Calculated properties

| Compound | Symmetry | System | Functional | Remark | Result |
|---|---|---|---|---|---|
| RuTiO4 | Pmn21 | ε = -2.25% along [001], all other strain components zero | DFT-PBE | doubtful | DOS within ~0.4 eV of EF 0.417 states/eV per atom |
| α-V2O5 | Pmmn | +1.5% biaxial strain in the (100) plane | DFT-r2SCAN | - | electron band mass 2.84 m_e |
| Al4Ga3PAs6 | Cm | - | HSE06@PBE | - | calculated VBM–CBM gap 1.93 eV |
| HfSiC2 | P63mc | - | HSE06@PBE | - | calculated Eg^dir 1.800 eV |